Computed values

With r2SCAN, we obtain for intermetallic TiPd(010) (P2₁/m, no. 11) (9.0-Å-thick slab) a DOS within ~0.2 eV of E_F of 1.290 states/eV per atom. With HSE06, we obtain for L12 FePd3 (Pm-3m) a DOS within ~0.2 eV of E_F of 0.336 states/eV per atom, a spin polarization near E_F of -41.24 % and a largest single-site spin moment (m_max) of 3.841 μ_B. When FePd3 (Pm-3m) is measured, the ordered moment is 2.7 μB (Cu3Au type, for Fe). With r2SCAN, we obtain for intermetallic FeCu₈ (I4/mmm, no. 139) (remark: not the ground state) a DOS within ~0.2 eV of E_F of 0.523 states/eV per atom, a spin polarization near E_F of -45.01 % and a largest single-site spin moment (m_max) of 3.100 μ_B. With PBEsol, we obtain for intermetallic La₃Cu₂Zn(110) (P4/mmm, no. 123) (5.1-Å-thick slab) (remark: doubtful) a DOS within ~0.2 eV of E_F of 1.424 states/eV per atom.